Calculated properties

[CeF(H2O)7]²⁺ complex in water, distorted dodecahedral, doublet
functional: B3LYP-D4/C-PCM with no outer waters
length of the Ce–F bond: 2.187 Å
minimum Ce–O(H2O) bond distance: 2.585 Å
maximum Ce–O(water) bond length: 2.677 Å